Q: What does r2SCAN+SOC give for tetragonal SnGaAuS4 (I-4)?
A: The atomic volume is 23.6 Å³/atom.

Task: estimate the TPSS result for Al2NP (Pmn21).
Answer: atomic volume 14.7 Å³/atom